formula	system	method	remark	distance from Si to its nearest bonded O neighbour [angstrom]	largest bond length d(Si–O) [angstrom]	interatomic distance of the Si-F bond (substrate to adsorbate) [angstrom]
dehydrated a-SiO2 (strained, exposed Si sites, 1.4 free OH nm⁻²)	surface Si atom (bonded to 3 O, and to F of the adsorbate; 1.2 Å below the adsorbate-free surface's top heavy atom) beside reacted HfF4 (split into F2Hf (on O) and 2 × F (on Si)), coverage 0.69 per nm²	r2SCAN+rVV10	one small patch, and a learned potential made the glass; the surface is metastable, as it has a lower form; other products may be lower	1.60	1.63	1.57